Calculations on a neutral Se atom on Ge's site in clean germanium (001) 2×1 surface under an equibiaxial in-plane strain of −3.0% (periodic surface cell, 1.20 nm²) with r2SCAN+rVV10 (remark: this method missed its lab check; may include the trapping of the dopant's carrier) yield an E(top layer) − E(layer 9) of -3.23 eV, an energy of the atom in the second layer relative to the ninth layer of -1.73 eV, a ΔE_seg (L9 → L3, trough site between dimer rows), <0 favourable of -0.67 eV, an E_seg(9→3), site below a dimer row, negative = favourable of -1.37 eV, an energy change on moving the atom from the ninth to the fourth layer, between dimer rows of -0.61 eV and a segregation energy from the ninth to the sixth atomic layer, negative if favourable of -0.20 eV.